Calculated properties

1. antiferrodistortive SrTiO3, substitutional Na impurity at the Sr site paired with a substitutional Na impurity at the Sr site, charge -1, spin 1/2, about C1 symmetry, nucleus: Ti with 6 O at 1.84 to 2.09 Å, 2.07 Å from the atom with the most spin, mean of 2 alike: HSE06 (remark: this charge is never the stable one; some of the distortion may be the host's own) ⁴⁷Ti isotropic hyperfine coupling constant 3.27 MHz, A_dip(⁴⁷Ti) (A∥ = A_iso + 2A_dip) -0.21 MHz, ⁴⁷Ti QCC -11.3 MHz, EFG asymmetry (Vxx − Vyy)/Vzz 0.81, net spin within the atom's Voronoi cell -0.026 electrons, integrated s spin density inside the atomic PAW sphere -0.001 electrons
2. 4H-SiC, substitutional Ti impurity at the Si site paired with a C self-interstitial, 4H polytype, charge -1, spin 1/2, on the quasi-cubic site of Si, about Cs symmetry, nucleus: Ti with 5 C at 1.91 to 2.09 Å, part of the defect, 1.91 Å from the atom with the most spin: HSE06 (remark: transition-metal guests' couplings missed their lab check; much of the isotropic part may be the PAW potential's error; the orbital term is left out, and may be large) ⁴⁷Ti isotropic hyperfine coupling constant 7.01 MHz